Calculations on B on the Si sublattice at the Σ3 (112)[1-10] symmetric tilt GB of CaF2-type CoSi2 (substitutional at a Si site 1.4 Å from the GB plane, one solute per 1.04 nm²) with r2SCAN meta-GGA (remark: not checked against measurements) yield a segregation energy relative to a substitutional site in bulk CoSi2 (negative = favorable segregation) of -0.60 eV.